Calculated properties

Calculations on hydrogen interstitial (H_i) in a-In-Ga-Sn-O with In:Ga:Sn = 4:1:1 (155-atom supercell, sample 3, E<sub>F</sub> at the CBM, referenced to ½H<sub>2</sub>) with HSE06 (relaxed in HSE06) (remark: a learned potential made the glass; not checked against measurements; includes a lasting rearrangement of the glass) yield a ΔE<sub>f</sub> of OH adjacent to two trapped electrons at its lowest-energy site (q = -1) of -0.27 eV.
Calculations on Hf<sub>0.5</sub>Zr<sub>0.5</sub>O<sub>2</sub> in the tetragonal P42/nmc structure with Al replacing 3.12% of the cations and H replacing 1.56% of the anions (fully relaxed, single Zr<sub>16</sub>Hf<sub>15</sub>AlO<sub>63</sub>H SQS) with r2SCAN+rVV10 (remark: the cell is held, and may deform if free) yield an effective infrared-active mode frequency of 194 1/cm.
With LAK ΔSCF on r2SCAN geometries, we obtain for an In atom (neighbours O at 2.10, 2.11, 2.14, 2.16 and 2.25 Å; nearest metal In at 3.23 Å; 2.61 Å from the defect) at interstitial H (charge +1; as a hydroxyl; nearest metals In at 2.6 Å, In at 2.7 Å, In at 2.7 Å, In at 2.9 Å and In at 2.9 Å) in amorphous form of In<sub>2</sub>O<sub>3</sub> (remark: not checked against measurements; a learned potential made the glass; without the cell's charged background, about 0.2 eV higher per unit of positive charge) an In 3d chemical shift in binding energy, referenced to the average of all In sites in the defect-free film of 0.34 eV.
With DD-r2SCAN, we obtain for P on S's site in zinc-blende ZnS in F-43m (net spin 1 μB at charge +2 and 0 μB at charge +1) (remark: one charge is never the lowest (negative U)) a transition level ε(2+/+) measured from the VBM of 0.27 eV and a transition level ε(2+/+) measured down from the CBM of 3.66 eV.
Calculations on the reaction CH3CH(CH3)CH3* → CH3CH(CH2)CH3* + H* on Al-terminated Ni2Al3(10-11) with RPBE//rev-vdW-DF2 (remark: the reactant is unbound in this method, so this means little) yield an E<sub>a</sub> from the adsorbed reactant of 1.30 eV.
Calculations on the formation of [Cu(C<sub>6</sub>H<sub>6</sub>NO<sub>6</sub>)(H<sub>2</sub>O)<sub>2</sub>]⁻ from [Cu(H<sub>2</sub>O)<sub>6</sub>]²⁺ and C<sub>6</sub>H<sub>6</sub>NO<sub>6</sub>³⁻ with release of 4 H<sub>2</sub>O in aqueous solution (ligand, in any protonation state: nitrilotriacetate) with PBE0-D3(BJ)/SMD//B3LYP-D4 with no outer waters (remark: the same calculation in ωB97M-V/SMD missed its lab check; the method's mean absolute error on like measurements is 10.0 log units) yield a log10 of the association constant at 25 °C of 35.8.
With HSE06-D3(BJ)//r2SCAN+rVV10 with a ωB97M-V cluster correction, we obtain for the etch step (*N)2SiF2 + HCl(g) → (*N)SiClF2 + *NH (HCl breaking the Si-N back bond; once the site has reacted with 1 HF; the site also has a dative bond to *NH2) on β-Si<sub>3</sub>N<sub>4</sub>(0001) surface with 6.0 F atoms and 6.0 NH groups per nm² (lateral cell size: 1.50 nm²) (remark: not checked against measurements; other bonds change too) a product energy minus the sum of the isolated reactant energies of -0.92 eV.
Calculations on an O atom (bonded to 1 In and 2 Ga; to 3 Ga without the defect; 1.50 Å from the defect) at an O vacancy (charge +2; the missing O was bonded to 1 In and 2 Ga; nearest metals Ga at 1.7 Å, Ga at 1.8 Å, In at 2.1 Å, Ga at 2.9 Å and Ga at 3.2 Å) in amorphous indium-gallium oxide (1:1 In:Ga) with LAK on r2SCAN geometries (remark: such values missed their lab check; a learned potential made the glass; includes a lasting rearrangement of the glass) yield a C_Q (e²qQ/h) of ¹⁷O of 3.67 MHz.
Calculations on HfB2 in P6/mmm (AlB2-type structure, in shear on (10-10) along [-12-10], other stresses relaxed) with r²SCAN yield an interatomic distance of the B-B neighbours stretched most by the load at 0% strain in shear of 1.811 Å, an interatomic distance of the B-B neighbours stretched most by the load at 1.4% strain in shear of 1.824 Å, an interatomic distance of the B-B neighbours stretched most by the load at 3.5% strain in shear of 1.844 Å, an interatomic distance of the B-B neighbours stretched most by the load at 7% strain in shear of 1.880 Å, an interatomic distance of the B-B neighbours stretched most by the load at 10.5% strain in shear of 1.922 Å and an interatomic distance of the B-B neighbours stretched most by the load at 14% strain in shear of 1.982 Å.
With r²SCAN, we obtain for Cl diffusion along the Σ11 symmetric tilt grain boundary of fcc Rh with boundary plane (113) and tilt axis [1-10] (remark: this method missed its lab check) a diffusion barrier of the Cl_RhV_Rh pair along [1-10] of 1.66 eV, a diffusion barrier of the Cl_RhV_Rh pair along [33-2] of 2.22 eV, a Cl interstitial(cy) migration barrier along [1-10] of 0.95 eV and a Cl interstitial(cy) migration barrier along [33-2] of 1.41 eV.
Calculations on an ordered monolayer of the phosphonic acid C10H6F17O3P (R-PO(OH)2 → RPO3H* + ½ H2, R = 1H,1H,2H,2H-perfluorodecyl) on adsorbate-free NiAl(110) (grafting density 2.47 molecules/nm², 2 per simulation cell) with r2SCAN+rVV10 on rev-vdW-DF2 geometries (remark: not checked against measurements) yield a SAM formation energy per molecule vs the unfunctionalized surface and gas-phase precursor (negative if exothermic) of -3.06 eV and a bare-substrate work function of 4.85 eV.
With RPBE//r2SCAN+rVV10, we obtain for the reaction AsH2C(CH3)3(g) → AsHC(CH3)3* + H* (dissociative adsorption; AsHC(CH3)3 goes to the Ga atom and H to the As atom) at two bonded surface atoms (bare Ga and bare As) on clean GaAs(110) (1.35 nm² cell) (remark: r2SCAN+rVV10 missed its lab check on barriers) an activation energy from the adsorbed state of 1.17 eV, an apparent barrier referenced to separated reactants of 1.10 eV and an activation energy for the back reaction of 0.97 eV.
Calculations on the etch step (*Si)GeF3 + HF(g) → *SiH + GeF4(g) (HF breaking the last Ge-Si back bond; once the site has reacted with 2 F2) on F-terminated Si<sub>0.5</sub>Ge<sub>0.5</sub>(100)-(2×1) with one F per dimer atom (at the Ge that starts bonded to F at 1.70, F at 1.76, F at 1.76, F at 2.27 and Si at 2.37 Å, whose 2.37 Å bond breaks, 1.22 nm² cell) with r2SCAN+rVV10 (remark: not checked against measurements; may include the relief of strain in an etched pit; one random arrangement of the alloy; other bonds change too) yield a ΔE<sub>rxn</sub> with reactants and products at infinite separation of 0.29 eV, a reaction energy before product desorption (relative to isolated reactants) of -0.26 eV and a desorption energy of the gas-phase product of 0.55 eV.
With r²SCAN, we obtain for an additional B atom in a-Ru<sub>50</sub>Ta<sub>50</sub> (in one cell, at the highest saddle of the easiest endless path, with nearby atoms Ru 2.02, Ru 2.09, Ta 2.24, Ta 2.26, Ta 2.28, Ta 2.74, Ta 2.84 Å away) (remark: a learned potential made the glass; no mode is imaginary here, as the unstable one also moves the host) a lowest of the three B vibrational frequencies with host atoms fixed of 281 1/cm, a B vibrational frequency (host atoms fixed, middle of three modes) of 616 1/cm and a boron vibrational wavenumber in the fixed host (highest of three modes) of 719 1/cm.
With PW6B95-D3(BJ)//ωB97X-D3(BJ), we obtain for the product complex of the gas-phase ligand exchange Ta((CH3)3CN)(N(CH3)2)3 + BCl3 → Ta((CH3)3CN)(N(CH3)2)2Cl + BCl2N(CH3)2 (singlet) (remark: not checked against measurements) an enthalpy change from the free reactants at 298 K of -266.1 kJ mol⁻¹.
Calculations on S on N's site near the interface of SiO2 on the polar faces of GaN (3.9 Å into the GaN from interface 1, the Ga face, (0001), of GaN against SiO2) with HSE06 (remark: one site in one model; shallow levels aren't counted) yield a thermodynamically stable charge state for all Fermi levels in the GaN gap of 1 e.
With r2SCAN ΔSCF on r2SCAN+rVV10 geometries, we obtain for an O atom (in C3CoNO4; bonded to C; O-C 1.13 Å) of reacted Co(CO)3(NO) (split into C2CoNO3 (on Ir) and CO (on Ir and O)) on Ir(111) with one fcc-bound O atom per four top-layer Ir atoms (2×2 periodicity) (adsorbed at an areal density of 0.98/nm²) (remark: its lab check passed, but had no case like this; other products may be lower; a charge-transfer final state, so the main line may lie higher) a BE(O 1s) relative to the Fermi edge with single-line experimental calibration of 532.84 eV.
With r2SCAN+rVV10, we obtain for one N2 molecule in amorphous Si<sub>40</sub>O<sub>70</sub> (SiOₓ, x = 1.75) (at one cell's bottleneck, in a ring of 7 Si and 7 O atoms, centred 1.96 Å from the nearest atom of the undisturbed glass, closest contact N to O 2.54 Å, at the transition state) (remark: the glass is a bond-switching model) a highest harmonic frequency of the guest (host atoms fixed) of 2480 1/cm, a 2nd largest harmonic wavenumber of the guest species with the host immobilized of 290 1/cm, a 3rd highest harmonic frequency from the guest-only partial Hessian of 260 1/cm, a guest harm. vib. freq. (4th highest, glass fixed) of 180 1/cm and a guest harm. vib. freq. (5th highest, glass fixed) of 140 1/cm.
With PBEsol on HSE06 geometries, we obtain for an Al atom occupying a Si lattice site adjacent to a B atom occupying a Si lattice site in 3C-SiC (3C polytype, charge -1, spin 1/2, about Cs symmetry, nucleus: B with 4 C at 1.69 to 1.86 Å, part of the defect, 1.69 Å from the atom with the most spin) an isotropic hyperfine parameter a for ¹¹B of -9.68 MHz, a ¹¹B anisotropic hyperfine constant b (A∥ = a + 2b) of 2.07 MHz, a C<sub>Q</sub>(¹¹B) of 1.01 MHz and a Voronoi atomic spin population ρ of 0.017 electrons.
With LAK on r2SCAN geometries, we obtain for an O atom (bonded to 1 In and 2 Ga; 3.68 Å from the defect) at interstitial H (charge -1; as a hydroxyl; nearest metals Ga at 2.3 Å, Ga at 2.5 Å, In at 2.5 Å, Ga at 2.9 Å and In at 3.0 Å) in amorphous indium-gallium oxide (1:2 In:Ga) (remark: such values missed their lab check; a learned potential made the glass; metals trap two of the electrons, and in HSE06 such forms are almost never as stable as charge +1; includes a lasting rearrangement of the glass) a C_Q (e²qQ/h) of ¹⁷O of 4.24 MHz.
With HSE06, we obtain for Pt on Zn's site in MgZnO2 in Pmc21 (an ordered alloy) (remark: spin-orbit coupling matters here, and is left out; less sure for a partly filled d or f shell; a charge may not be stable; the host's gap may be too narrow) a transition level ε(−/2−) measured from the VBM of 3.74 eV and a transition level ε(−/2−) measured down from the CBM of 0.13 eV.
Calculations on an In atom occupying a Ga lattice site adjacent to a Ga vacancy in wurtzite GaN in P6<sub>3</sub>mc (charge -2, spin 1/2, about Cs symmetry, nucleus: N with 4 Ga at 1.94 to 1.97 Å, 2.96 Å from the atom with the most spin, mean of 2 alike) with HSE06 yield a smallest-magnitude principal value of the ¹⁴N hyperfine tensor of 3.17 MHz, a nitrogen-14 hyperfine interaction tensor eigenvalue with the middle absolute value of 3.21 MHz, an A(¹⁴N) principal value (largest in magnitude) of 9.97 MHz and a core-polarization correction to the ¹⁴N Fermi-contact hyperfine coupling of -2.12 MHz.
With PBE0-D4//rev-vdW-DF2, we obtain for solid Fe(C7H6N)(C5H5) (C7H6N has SMILES N#CC[c-]1cccc1) (molecular crystal, space group P21/c, 4 formula units per primitive cell) (remark: the same calculation in rev-vdW-DF2 missed its lab check on differences between like compounds; melting and decomposition are ignored; this method overstates metal-organics' vapor pressures, on average over tenfold) a log10 VP (Pa, 25 °C) of -0.1, a log10 VP (Pa, 50 °C) of 1.2, a log10 VP (Pa, 100 °C) of 3.1, a log10 VP (Pa, 150 °C) of 4.6 and a T<sub>subl</sub> at p<sub>sat</sub> = 1 Torr of 346 K.
With RPBE, we obtain for substitutional B adjacent to substitutional S in Ge-I (at the measured lattice, charge +1, C3v symmetry, local vibrational mode: the highest of 2, 2-fold degenerate) a harmonic mode frequency ω (64-site supercell, Brillouin zone sampled at one point) of 630 1/cm.